Crystal & Space group & Case & Theory & Remark & Result \\
\hline
SnGe$_5$ & Cmc2$_1$ & (110)-oriented surface, H-terminated 12.3 Å slab & LDA & - & conduction band minimum below the vacuum level 3.80 eV \\
AgPd$_2$Hf & P4/mmm & scandium at the hafnium position (Sc$_\text{Hf}$), 1/8 substitution & PBEsol & - & N(E) within ~0.4 eV of E$_F$ 0.333 states/eV per atom \\
Ni$_2$Pd$_2$Pt$_4$Fe$_2$CoMn & Pm & - & HSE06 & doubtful: it includes the strain energy of another functional's geometry & formation energy referenced to the Pm phases of MnCoFe$_6$Pd$_2$Ni$_2$ and MnCoPt$_6$Pd$_2$Ni$_2$ -65.23 meV per atom \\
Si$_2$CGe & Fmm2 & (110)-oriented surface, 8.1 Å slab & TASK & - & ionization potential (IP) 4.59 eV \\